First-principles data

Q: What does transition-state theory on optB88-vdW//r2SCAN+rVV10 (no better than guessing on published processes) give for the initial uptake of dichlorobis(cyclopentadienyl)hafnium after the inhibitor bis(dimethylamino)dimethylsilane (100 Pa; a layer with a one-molecule gap in each cell wherever it stays) on bare Cu(111) versus amorphous HfO2 with 6.7 OH per nm² (precursor at 10 Pa) (remark: r2SCAN+rVV10 missed its lab check on sticking probabilities; first steps on ideal surfaces, not a film's selectivity; one patch of a glass that a learned potential made; the limits are for a further step that takes 1 s or no time; this approach missed its lab check on selectivity; uptake on Cu(111) may be too high; uptake on HfO2 is rough)?
A: The lower limit of log10 r_uptake(Cu(111)) − log10 r_uptake(HfO2) at 150 °C is -9.2, the lower limit of log10 r_uptake(Cu(111)) − log10 r_uptake(HfO2) at 250 °C is -10.7, the lower limit of log10 r_uptake(Cu(111)) − log10 r_uptake(HfO2) at 350 °C is -5.9, the upper limit of log10(R_Cu(111)/R_HfO2) for uptake at 150 °C is 1.9, the upper limit of log10(R_Cu(111)/R_HfO2) for uptake at 250 °C is 1.4 and the upper limit of log10(R_Cu(111)/R_HfO2) for uptake at 350 °C is 1.0.